DFT results

* monoclinic Hf2ZrTi3N6 [C2/m]: WC electronic DOS in a window of about ±0.4 eV centered on the Fermi energy 0.394 states/eV per atom
* rhombohedral NaIrF6 [R-3m]: HSE06 E_form -1.92 eV atom⁻¹
* orthorhombic ScSn [Cmcm]: WC average volume per atom 23.0 Å^3/atom
* monoclinic ordered Cd0.75Hg0.25Se0.5S0.25Te0.25 [Cm]: HSE03 effective mass of electrons 0.08 m₀
* orthorhombic Cs2Pd2PtSe4 [Fmmm], (010)-plane biaxial strain: -0.75%: PBEsol computed band gap 1.05 eV
* Zn2Cd2Se3Te [Pm]: optB88-vdW E_form -0.54 eV atom⁻¹
* tetragonal YScSbAsO8 [I-4m2]: LDA (remark: doubtful: it includes the strain energy of another functional's geometry) E_form -2.55 eV atom⁻¹
* t-Se: vdW-DF2 (remark: doubtful: it relaxed to a cell whose proportions differ from the given one's by over 8%) lowest optical phonon frequency at Γ (imaginary shown as negative) 92.49 cm^-1